C10H18MgN12O6 (P-1); r²SCAN+rVV10; effective mass of electrons at an angle of 3° to the crystallographic a axis 3.6 mₑ; electron effective mass at 9° from the b axis 4.3 mₑ
MnSeO4·5H2O (P-1); r²SCAN+U+rVV10; electron effective mass at 9° from the b axis 0.59 mₑ; effective electron mass at 6° to the a* axis 0.62 mₑ; effective electron mass at 7° to the ab-plane normal 0.70 mₑ
C18H18Cl2F4N2Pd (P-1); r²SCAN+rVV10; effective electron mass at 6° to the [011] direction 7.4 mₑ; effective electron mass at 11° to the [11−1] direction 22 mₑ; effective electron mass at 21° to the a* axis 31 mₑ
ordered Sr0.5Ca0.5I2 (P2/m); r²SCAN+rVV10; electron effective mass me* at 7° from c 0.55 mₑ; me* along b 0.62 mₑ; effective electron mass at 7° to the a* axis 0.93 mₑ
BaFeO2Br (C2/m); r²SCAN+U; effective electron mass in the a direction 19 mₑ; me* along b 23 mₑ
CaTiW(PO4)3 (Cc); r²SCAN+U; effective electron mass in the a direction 7.6 mₑ; conduction-band effective mass normal to the (001) plane 10 mₑ; me* along b 21 mₑ
Rb2SrCeS4 (P2/m); r²SCAN+rVV10; me* along b 10 mₑ
C12H16O7 (P-1); r²SCAN+rVV10; effective electron mass at 10° to the [1−10] direction 5.6 mₑ; effective electron mass at 15° to the [110] direction 20 mₑ